Simulation summary

We ran r2SCAN+rVV10 on MgYCsTe2S (space group No. 63) and found that its cell volume per atom is 33.3 A^3/atom. We ran r2SCAN+U+rVV10 on Ca2MnO5H3 (space group No. 2) and found that its cell volume per atom is 11.0 A^3/atom.